DFT results

Crystal, Method, Remark, Result
adsorbed Mo monomer on Au(111) stretched biaxially by 1.5%, transition-state theory on RPBE with r²SCAN+rVV10's prefactor, "not checked against measurements; the prefactor is assumed, and may be tenfold off", single-path rate of place exchange between adatom and surface atom at 25 °C 2e+08 s⁻¹; single-path rate of place exchange between adatom and surface atom at 100 °C 1.2e+09 s⁻¹; single-path rate of place exchange between adatom and surface atom at 250 °C 1e+10 s⁻¹; single-path rate of place exchange between adatom and surface atom at 400 °C 3.3e+10 s⁻¹
a single In adatom on Fe(100), transition-state theory on r²SCAN+rVV10 with RPBE's prefactor, "this method missed its lab check on barriers; the prefactor is assumed, and may be tenfold off", single-path rate of place exchange between adatom and surface atom at 25 °C 0.00026 s⁻¹; single-path rate of place exchange between adatom and surface atom at 100 °C 0.43 s⁻¹; single-path rate of place exchange between adatom and surface atom at 250 °C 2000 s⁻¹; single-path rate of place exchange between adatom and surface atom at 400 °C 220000 s⁻¹
Sb adatom on Al(110), transition-state theory on PBEsol with r²SCAN+rVV10's prefactor, "the same calculation in r2SCAN+rVV10 missed its lab check on barriers; the prefactor is assumed, and may be tenfold off", single-path rate of place exchange between adatom and surface atom at 25 °C 0.43 s⁻¹; single-path rate of place exchange between adatom and surface atom at 100 °C 130 s⁻¹; single-path rate of place exchange between adatom and surface atom at 250 °C 90000 s⁻¹; single-path rate of place exchange between adatom and surface atom at 400 °C 3.3e+06 s⁻¹
adsorbed Ir monomer on Ti(0001) stretched biaxially by 3%, transition-state theory on r²SCAN+rVV10 with PBEsol's prefactor, "not checked against measurements; the program warned about an electronic state; the prefactor is assumed, and may be tenfold off", single-path rate of place exchange between adatom and surface atom at 25 °C 0.00012 s⁻¹; single-path rate of place exchange between adatom and surface atom at 100 °C 0.23 s⁻¹; single-path rate of place exchange between adatom and surface atom at 250 °C 1200 s⁻¹